Calculated properties

DFT (PBEsol) run on Ti2PbSrO6 [P4/mmm] (remark: doubtful) finished: conduction-band effective mass = 0.61 m0
DFT-LDA run on GeSi3O8 [P3], ε_[0001] = +1.6%, uniaxial finished: conduction-band effective mass = 1.27 m0